PBEsol + non-self-consistent spin-orbit coupling on rescaled r2SCAN geometries predicts that a suspended (101)-oriented film, 0.39 nm in thickness, of tetragonal Ta2Si (I4/mcm) (6-atomic-layer slab, both surfaces Ta-terminated, unrelaxed spacing of 0.34 Å to the subsurface Si layer, T = 300 K, transport along [010]) (remark: not checked against measurements) has a ballistic conductance per unit width at E − E_F = -0.2 eV of 4.09 G₀/nm, a ballistic conductance per unit width at E − E_F = -0.1 eV of 3.74 G₀/nm, a ballistic conductance per unit width at E − E_F = +0.1 eV of 3.32 G₀/nm and a ballistic conductance per unit width at E − E_F = +0.2 eV of 2.80 G₀/nm.
RPBE on rescaled r2SCAN geometries gives a free-standing 0.42 nm thick (11-20) film of Pd2Al3 (P-3m1) (2 atomic layers, 300 K, current along [0001]) (remark: not checked against measurements) a width-normalized ballistic conductance of 5.56 G₀/nm, a ballistic electrical conductance divided by cross-section area of 1.01 ×10¹⁵ S/m², a Sharvin conductance per unit area relative to the bulk value of 2.21 and a σ/σ_bulk in the constant relaxation time approximation with τ = τ_bulk of 1.44.
DFT (r2SCAN) predicts that a suspended (101)-oriented film, 1.12 nm in thickness, of tetragonal Mo2N (I41/amd) (18 atomic layers thick, Mo outermost and Mo/N second on each side, 0.94 Å apart before relaxation, current in the [1-1-1] direction at 300 K) (remark: not checked against measurements) has a width-normalized ballistic conductance of 5.43 G₀/nm, a ballistic electrical conductance divided by cross-section area of 0.374 ×10¹⁵ S/m², a Sharvin conductance per unit area relative to the bulk value of 0.420 and a σ/σ_bulk in the constant relaxation time approximation with τ = τ_bulk of 0.186.
PBEsol on rescaled r2SCAN geometries gives a suspended (111)-oriented film, 1.19 nm in thickness, of cubic Ag (Fm-3m) (5 atomic layers thick, top surface covered by an ordered oxygen overlayer at 6.9 atoms nm⁻², T = 300 K, current ∥ [1-21]) (remark: not checked against measurements) a width-normalized ballistic conductance of 10.2 G₀/nm, a ballistic electrical conductance divided by cross-section area of 0.678 ×10¹⁵ S/m², a Sharvin conductance per unit area relative to the bulk value of 0.765, a σ/σ_bulk in the constant relaxation time approximation with τ = τ_bulk of 0.467, a ratio of majority-spin to total ballistic conductance of 54 % and a ballistic conductance normalized to the clean-film value in the same crystallographic direction of 0.784.